Calculated properties

* BaSr5S6 [C2/m], p-type carriers: HSE06 with spin–orbit coupling S at carrier concentration 1e+18 cm⁻³ and T = 600 K 663 uV/K, S at carrier concentration 1e+19 cm⁻³ and T = 600 K 465 uV/K, S at carrier concentration 1e+20 cm⁻³ and T = 600 K 276 uV/K, S at carrier concentration 1e+21 cm⁻³ and T = 600 K 126 uV/K
* cesium iodate [R3m], p-type carriers: r²SCAN with spin–orbit coupling S at carrier concentration 1e+18 cm⁻³ and T = 600 K 618 uV/K, S at carrier concentration 1e+19 cm⁻³ and T = 600 K 421 uV/K, S at carrier concentration 1e+20 cm⁻³ and T = 600 K 231 uV/K, S at carrier concentration 1e+21 cm⁻³ and T = 600 K 90 uV/K
* CaZnAs [C2/m], p-type carriers: r²SCAN with spin–orbit coupling (remark: The undoped crystal's own electrons and holes change the coefficient by 10 μV/K or more up to 10¹⁸ per cm³ at 600 K and up to 10¹⁹ at 900 K, and the second set's often at heavier doping and lower temperature too. Those values hang on the gap, and on giving electrons and holes the same relaxation time. r2SCAN usually makes a gap too narrow. HSE06 gives these bands a gap of 0.77 eV) S at carrier concentration 1e+18 cm⁻³ and T = 600 K 539 uV/K, S at carrier concentration 1e+19 cm⁻³ and T = 600 K 374 uV/K, S at carrier concentration 1e+20 cm⁻³ and T = 600 K 189 uV/K, S at carrier concentration 1e+21 cm⁻³ and T = 600 K 62 uV/K
* BaNiO3-type barium titanium sulfide, p-type carriers: r²SCAN with spin–orbit coupling (remark: The undoped crystal's own electrons and holes change the coefficient by 10 μV/K or more up to 10²⁰ per cm³ at 300 K, up to 10²⁰ at 600 K and up to 10²¹ at 900 K, and the second set's often at heavier doping and lower temperature too. Those values, of which some even have their sign reversed, hang on the overlap, and on giving electrons and holes the same relaxation time. r2SCAN can close a real gap. HSE06 gives these bands a gap of 0.17 eV) S at carrier concentration 1e+18 cm⁻³ and T = 600 K -12 uV/K, S at carrier concentration 1e+19 cm⁻³ and T = 600 K -5 uV/K, S at carrier concentration 1e+20 cm⁻³ and T = 600 K 57 uV/K, S at carrier concentration 1e+21 cm⁻³ and T = 600 K 133 uV/K
* Li2CeN2 [P-3m1], conduction-band electrons: r²SCAN with spin–orbit coupling (remark: The undoped crystal's own electrons and holes change the coefficient by 10 μV/K or more up to 10¹⁹ per cm³ at 900 K, and the second set's often at heavier doping and lower temperature too. Those values hang on the gap, and on giving electrons and holes the same relaxation time. r2SCAN usually makes a gap too narrow. HSE06 gives these bands a gap of 2.68 eV; The electrons are so heavy that they may hop rather than move in bands, which the calculation assumes) S at carrier concentration 1e+18 cm⁻³ and T = 600 K -867 uV/K, S at carrier concentration 1e+19 cm⁻³ and T = 600 K -669 uV/K, S at carrier concentration 1e+20 cm⁻³ and T = 600 K -470 uV/K, S at carrier concentration 1e+21 cm⁻³ and T = 600 K -271 uV/K
* Ba3Si2B6O16 [P-1], p-type carriers: HSE06 with spin–orbit coupling (remark: The holes are so heavy that they may hop rather than move in bands, which the calculation assumes) S at carrier concentration 1e+18 cm⁻³ and T = 600 K 810 uV/K, S at carrier concentration 1e+19 cm⁻³ and T = 600 K 611 uV/K, S at carrier concentration 1e+20 cm⁻³ and T = 600 K 413 uV/K, S at carrier concentration 1e+21 cm⁻³ and T = 600 K 214 uV/K
* L12 yttrium trialuminide, conduction-band electrons: HSE06 with spin–orbit coupling S at carrier concentration 1e+18 cm⁻³ and T = 600 K 1 uV/K, S at carrier concentration 1e+19 cm⁻³ and T = 600 K 1 uV/K, S at carrier concentration 1e+20 cm⁻³ and T = 600 K 1 uV/K, S at carrier concentration 1e+21 cm⁻³ and T = 600 K 1 uV/K
* Ba2CaC6O6N6 [R-3], conduction-band electrons: r²SCAN with spin–orbit coupling S at carrier concentration 1e+18 cm⁻³ and T = 600 K -802 uV/K, S at carrier concentration 1e+19 cm⁻³ and T = 600 K -604 uV/K, S at carrier concentration 1e+20 cm⁻³ and T = 600 K -405 uV/K, S at carrier concentration 1e+21 cm⁻³ and T = 600 K -208 uV/K
* silver telluride [P2_12_12_1], p-type carriers: r²SCAN with spin–orbit coupling (remark: The undoped crystal's own electrons and holes change the coefficient by 10 μV/K or more up to 10²⁰ per cm³ at 300 K, up to 10²⁰ at 600 K and up to 10²⁰ at 900 K, and the second set's often at heavier doping and lower temperature too. Those values, of which some even have their sign reversed, hang on the overlap, and on giving electrons and holes the same relaxation time. r2SCAN can close a real gap. HSE06 gives these bands no gap) S at carrier concentration 1e+18 cm⁻³ and T = 600 K -5 uV/K, S at carrier concentration 1e+19 cm⁻³ and T = 600 K 5 uV/K, S at carrier concentration 1e+20 cm⁻³ and T = 600 K 61 uV/K, S at carrier concentration 1e+21 cm⁻³ and T = 600 K 67 uV/K
* ZnBeGe2N4 [I-4], p-type carriers: HSE06 with spin–orbit coupling S at carrier concentration 1e+18 cm⁻³ and T = 600 K 709 uV/K, S at carrier concentration 1e+19 cm⁻³ and T = 600 K 511 uV/K, S at carrier concentration 1e+20 cm⁻³ and T = 600 K 318 uV/K, S at carrier concentration 1e+21 cm⁻³ and T = 600 K 155 uV/K
* lanthanum oxycarbonate [Ama2], p-type carriers: HSE06 with spin–orbit coupling S at carrier concentration 1e+18 cm⁻³ and T = 600 K 736 uV/K, S at carrier concentration 1e+19 cm⁻³ and T = 600 K 538 uV/K, S at carrier concentration 1e+20 cm⁻³ and T = 600 K 340 uV/K, S at carrier concentration 1e+21 cm⁻³ and T = 600 K 145 uV/K
* Cs3ZnCl5 [I4/mcm], p-type carriers: r²SCAN with spin–orbit coupling (remark: The holes are so heavy that they may hop rather than move in bands, which the calculation assumes) S at carrier concentration 1e+18 cm⁻³ and T = 600 K 803 uV/K, S at carrier concentration 1e+19 cm⁻³ and T = 600 K 604 uV/K, S at carrier concentration 1e+20 cm⁻³ and T = 600 K 405 uV/K, S at carrier concentration 1e+21 cm⁻³ and T = 600 K 204 uV/K
* Zn2TeSe [I-42d], conduction-band electrons: r²SCAN with spin–orbit coupling S at carrier concentration 1e+18 cm⁻³ and T = 600 K -315 uV/K, S at carrier concentration 1e+19 cm⁻³ and T = 600 K -140 uV/K, S at carrier concentration 1e+20 cm⁻³ and T = 600 K -48 uV/K
* Y5ScN6 [C2/m], p-type carriers: HSE06 with spin–orbit coupling S at carrier concentration 1e+18 cm⁻³ and T = 600 K 606 uV/K, S at carrier concentration 1e+19 cm⁻³ and T = 600 K 409 uV/K, S at carrier concentration 1e+20 cm⁻³ and T = 600 K 223 uV/K, S at carrier concentration 1e+21 cm⁻³ and T = 600 K 83 uV/K
* Mg2GaSbN4 [Pmn2_1], conduction-band electrons: r²SCAN with spin–orbit coupling S at carrier concentration 1e+18 cm⁻³ and T = 600 K -379 uV/K, S at carrier concentration 1e+19 cm⁻³ and T = 600 K -192 uV/K, S at carrier concentration 1e+20 cm⁻³ and T = 600 K -62 uV/K
* LaAuO [P4/nmm], p-type carriers: r²SCAN with spin–orbit coupling (remark: The undoped crystal's own electrons and holes change the coefficient by 10 μV/K or more up to 10¹⁹ per cm³ at 600 K and up to 10²⁰ at 900 K, and the second set's often at heavier doping and lower temperature too. Those values, of which some even have their sign reversed, hang on the gap, and on giving electrons and holes the same relaxation time. r2SCAN usually makes a gap too narrow. HSE06 gives these bands a gap of 0.34 eV) S at carrier concentration 1e+18 cm⁻³ and T = 600 K -57 uV/K, S at carrier concentration 1e+19 cm⁻³ and T = 600 K 362 uV/K, S at carrier concentration 1e+20 cm⁻³ and T = 600 K 232 uV/K, S at carrier concentration 1e+21 cm⁻³ and T = 600 K 125 uV/K
* strontium pyroborate [P2_1/c], p-type carriers: r²SCAN with spin–orbit coupling (remark: The holes are so heavy that they may hop rather than move in bands, which the calculation assumes) S at carrier concentration 1e+18 cm⁻³ and T = 600 K 758 uV/K, S at carrier concentration 1e+19 cm⁻³ and T = 600 K 560 uV/K, S at carrier concentration 1e+20 cm⁻³ and T = 600 K 361 uV/K, S at carrier concentration 1e+21 cm⁻³ and T = 600 K 158 uV/K
* sodium bromate [P2_13], conduction-band electrons: HSE06 with spin–orbit coupling S at carrier concentration 1e+18 cm⁻³ and T = 600 K -808 uV/K, S at carrier concentration 1e+19 cm⁻³ and T = 600 K -610 uV/K, S at carrier concentration 1e+20 cm⁻³ and T = 600 K -411 uV/K, S at carrier concentration 1e+21 cm⁻³ and T = 600 K -212 uV/K
* Ba3SrO4 [Pm-3m], electrons: HSE06 with spin–orbit coupling S at carrier concentration 1e+18 cm⁻³ and T = 600 K -605 uV/K, S at carrier concentration 1e+19 cm⁻³ and T = 600 K -408 uV/K, S at carrier concentration 1e+20 cm⁻³ and T = 600 K -216 uV/K, S at carrier concentration 1e+21 cm⁻³ and T = 600 K -70 uV/K
* tantalum tetrachloride [C2/m], p-type carriers: r²SCAN with spin–orbit coupling (remark: The undoped crystal's own electrons and holes change the coefficient by 10 μV/K or more up to 10¹⁹ per cm³ at 900 K, and the second set's often at heavier doping and lower temperature too. Those values, of which some even have their sign reversed, hang on the gap, and on giving electrons and holes the same relaxation time. r2SCAN usually makes a gap too narrow. HSE06 gives these bands a gap of 2.09 eV; The holes are so heavy that they may hop rather than move in bands, which the calculation assumes) S at carrier concentration 1e+18 cm⁻³ and T = 600 K 778 uV/K, S at carrier concentration 1e+19 cm⁻³ and T = 600 K 579 uV/K, S at carrier concentration 1e+20 cm⁻³ and T = 600 K 380 uV/K, S at carrier concentration 1e+21 cm⁻³ and T = 600 K 171 uV/K
* Ba2Sr(AsO4)2 [R-3m], p-type carriers: HSE06 with spin–orbit coupling S at carrier concentration 1e+18 cm⁻³ and T = 600 K 792 uV/K, S at carrier concentration 1e+19 cm⁻³ and T = 600 K 594 uV/K, S at carrier concentration 1e+20 cm⁻³ and T = 600 K 396 uV/K, S at carrier concentration 1e+21 cm⁻³ and T = 600 K 203 uV/K
* CaBiSbO6 [P-31c], electrons: r²SCAN with spin–orbit coupling S at carrier concentration 1e+18 cm⁻³ and T = 600 K -490 uV/K, S at carrier concentration 1e+19 cm⁻³ and T = 600 K -295 uV/K, S at carrier concentration 1e+20 cm⁻³ and T = 600 K -125 uV/K
* MgAl2Se4 [R-3m], conduction-band electrons: r²SCAN with spin–orbit coupling S at carrier concentration 1e+18 cm⁻³ and T = 600 K -427 uV/K, S at carrier concentration 1e+19 cm⁻³ and T = 600 K -248 uV/K, S at carrier concentration 1e+20 cm⁻³ and T = 600 K -173 uV/K, S at carrier concentration 1e+21 cm⁻³ and T = 600 K -100 uV/K
* BaCa6O(PO4)4 [R-3m], holes: r²SCAN with spin–orbit coupling (remark: The holes are so heavy that they may hop rather than move in bands, which the calculation assumes) S at carrier concentration 1e+18 cm⁻³ and T = 600 K 818 uV/K, S at carrier concentration 1e+19 cm⁻³ and T = 600 K 620 uV/K, S at carrier concentration 1e+20 cm⁻³ and T = 600 K 421 uV/K, S at carrier concentration 1e+21 cm⁻³ and T = 600 K 216 uV/K